Simulation summary

Cu4Tl2KRbTe4 (space group C2/m)
functional: PBEsol
speed of sound (shear waves, polycrystal): 1.687 km/s
θD from the mean sound velocity: 185.1 K

CaYbCo4Ge4 (space group Cmmm)
functional: MACE-MPA-0 (machine-learned potential)
speed of sound (shear waves, polycrystal): 2.727 km/s
θD from the mean sound velocity: 357.1 K

intermetallic BaSr2CaPt (space group P4/mmm)
functional: PBEsol
speed of sound (shear waves, polycrystal): 1.728 km/s
θD from the mean sound velocity: 166.3 K

indium aluminum phosphide InAl2P3 (space group Pmn2_1)
functional: PBEsol
speed of sound (shear waves, polycrystal): 3.518 km/s
θD from the mean sound velocity: 416.7 K

intermetallic Ir4Sn3Pb5 (space group P-43m)
functional: PBEsol
speed of sound (shear waves, polycrystal): 1.515 km/s
θD from the mean sound velocity: 179.0 K

KRb3BeP2 (space group R3m)
functional: PET-OMat-S (machine-learned potential)
speed of sound (shear waves, polycrystal): 1.764 km/s
θD from the mean sound velocity: 177.6 K

Sr4SeS3 (space group Cmmm)
functional: HISS+SOC
speed of sound (shear waves, polycrystal): 2.976 km/s
θD from the mean sound velocity: 322.6 K

B5N4As (space group I-4)
functional: PBEsol
speed of sound (shear waves, polycrystal): 7.982 km/s
θD from the mean sound velocity: 1350 K

NbV3O10 (space group Pm)
functional: HSE06+D3(BJ)
speed of sound (shear waves, polycrystal): 3.399 km/s
θD from the mean sound velocity: 487.0 K

SnPt2Ba2SbGe4 (space group Amm2)
functional: PET-OMAD-S (machine-learned potential)
speed of sound (shear waves, polycrystal): 1.968 km/s
θD from the mean sound velocity: 230.2 K

Zn4S2SeTe (space group Cm)
functional: PBEsol
speed of sound (shear waves, polycrystal): 2.393 km/s
θD from the mean sound velocity: 284.1 K

AgAuIn2Te4 (space group Fmm2)
functional: PET-MAD-S 1.6+D3(BJ) (machine-learned potential)
speed of sound (shear waves, polycrystal): 1.382 km/s
θD from the mean sound velocity: 142.6 K

AlInBAs3 (space group Cm)
functional: PBEsol
speed of sound (shear waves, polycrystal): 2.986 km/s
θD from the mean sound velocity: 359.2 K

intermetallic VCr2Co6Al3 (space group Immm)
functional: PET-OMat-S (machine-learned potential)
speed of sound (shear waves, polycrystal): 3.789 km/s
θD from the mean sound velocity: 553.8 K

Cd3AsBr3 (space group Pm)
functional: PBEsol
speed of sound (shear waves, polycrystal): 1.146 km/s
θD from the mean sound velocity: 118.5 K

Zn2Mg2STe3 (space group Pmm2)
functional: PBEsol
speed of sound (shear waves, polycrystal): 1.993 km/s
θD from the mean sound velocity: 219.5 K

Zn3HgS2Se2 (space group Pm)
functional: LDA
speed of sound (shear waves, polycrystal): 2.144 km/s
θD from the mean sound velocity: 257.0 K

intermetallic PtRh3 (space group Cmmm)
functional: PBEsol
speed of sound (shear waves, polycrystal): 3.181 km/s
θD from the mean sound velocity: 439.1 K

Al4CSO3 (space group Cmc2_1)
functional: PBEsol
speed of sound (shear waves, polycrystal): 4.781 km/s
θD from the mean sound velocity: 666.3 K

intermetallic BaCaPbBi (space group Pmmm)
functional: PBEsol
speed of sound (shear waves, polycrystal): 1.555 km/s
θD from the mean sound velocity: 160.5 K

ordered CdTe0.5Se0.5 (space group P-4m2)
functional: PET-OMAD-S (machine-learned potential)
speed of sound (shear waves, polycrystal): 1.540 km/s
θD from the mean sound velocity: 164.2 K

Zn3CdSTe3 (space group Amm2)
functional: PBEsol
speed of sound (shear waves, polycrystal): 2.001 km/s
θD from the mean sound velocity: 222.1 K

HgPb2Cl4 (space group C2/m)
functional: PBEsol
speed of sound (shear waves, polycrystal): 0.925 km/s
θD from the mean sound velocity: 94.57 K

Bi2S2Se (space group Immm)
functional: PBEsol
speed of sound (shear waves, polycrystal): 1.411 km/s
θD from the mean sound velocity: 153.0 K